Calculated properties

| Compound | Symmetry | System | Functional | Remark | Disordering temperature from a cluster expansion fitted to a machine-learning potential [K] | Complete disordering temperature (MLIP-based cluster expansion) [K] |
|---|---|---|---|---|---|---|
| Si2ON2 | Ima2 | pair: N O | PET-MAD, in a cluster expansion on structures that the potential relaxed and DFT didn't | or higher | 4000 | 4000 |